Task: estimate the HISS + transition-state theory with r²SCAN prefactors result for interstitial H in a non-crystalline In-Ga-Zn mixed oxide (In:Ga:Zn = 10:1:1 by moles of metal) (independent structural model 3 with 177 atoms) (remark: a learned potential made the glass; the activation energy is too high, to judge by measurements).
Answer: log₁₀(D / cm² s⁻¹) in charge state +1 at 100 °C -18.7, log₁₀(D / cm² s⁻¹) in charge state +1 at 200 °C -15.0, log₁₀(D / cm² s⁻¹) in charge state +1 at 300 °C -12.6 and log₁₀(D / cm² s⁻¹) in charge state +1 at 400 °C -10.9